Calculated properties

PtNiGeSi [Pmn21], +1.5% uniaxial strain along [010] by DFT (PBEsol) → maximum first-shell Ni–neighbour separation r_max 3.069 angstrom, mean transverse strain ε_trans -0.611 %
Ni4ZnO5 [Immm], -0.75% biaxial strain in the (001) plane by DFT (PBEsol) → maximum first-shell Ni–neighbour separation r_max 2.086 angstrom, strain perpendicular to the (001) plane 1.077 %
FeNiP2Br2 [Pm], at 3 GPa by DFT (PBEsol) → maximum first-shell Ni–neighbour separation r_max 2.442 angstrom, volume change -3.618 %
Pt2Mo-type MoNi2 [Immm] by DFT (PBEsol) → maximum first-shell Ni–neighbour separation r_max 2.590 angstrom